Computed values

formula & symmetry & case & method & largest lasting magnetic moment of any d shell in the paramagnetic regime [μB] & instantaneous d-shell moment (maximum over sites) [μB] \\
\hline
Ca1 Mn2 O5 & Pmmn, no. 59 & under uniaxial strain of +2% in the [001] direction & PBEsol+DMFT & 2.877 & 3.090 \\